Calculated properties

We ran BEEF-vdW on rescaled rev-vdW-DF2 geometries on an interstitial hydrogen impurity just beneath the (0001) face of ruthenium (weakest-bound of 6 H_ads per cell (10.5 nm⁻²) taken to its lowest-energy site with depth between 2.15 and 4.3 Å, the rest remaining H_ads) (remark: the same calculation in rev-vdW-DF2 missed its lab check on pure metals; reference state: metastable, as a structure with another adatom moved lies lower) and found that its E_rel with respect to H_ads is 0.85 eV.

We ran BEEF-vdW on rescaled rev-vdW-DF2 geometries on an interstitial hydrogen impurity just beneath the (100) face of iridium (1.7 H/nm², most stable site at depth ≤ 2.15 Å) (remark: the same calculation in rev-vdW-DF2 missed its lab check on pure metals; the real surface reconstructs, unlike this one; reference state: not fully relaxed) and found that its E_rel with respect to H_ads is 1.67 eV.

When H at a subsurface interstitial site of Si-terminated IrSi(011) (axes b < a < c, the most weakly bound atom of an adsorbed layer of 10.2 H atoms/nm² (8 per cell), with the others left on the surface, most stable site 2.15 to 4.3 Å deep) is calculated with RPBE on rescaled rev-vdW-DF2 geometries (remark: the same calculation in rev-vdW-DF2 missed its lab check on pure metals; a whole plane shifted sideways, so it may depend on the slab's size), the E_rel with respect to H_ads is 1.35 eV.

We ran BEEF-vdW on rescaled rev-vdW-DF2 geometries on an interstitial hydrogen impurity just beneath the (111) face of platinum (weakest-bound of 7 H_ads per cell (14.8 nm⁻²) taken to its lowest-energy site with depth between 2.15 and 4.3 Å, the rest remaining H_ads) (remark: the same calculation in rev-vdW-DF2 missed its lab check on pure metals) and found that its E_rel with respect to H_ads is 0.71 eV.

We ran RPBE on rescaled rev-vdW-DF2 geometries on H incorporated interstitially just under the mixed Al–Ir termination of IrAl(110) (H coverage 9.8 atoms/nm² (5 per cell), most weakly bound atom at its most stable subsurface site within 2.15 Å of the surface, the rest staying adsorbed) (remark: the same calculation in rev-vdW-DF2 missed its lab check on pure metals) and found that its E_rel with respect to H_ads is 1.26 eV.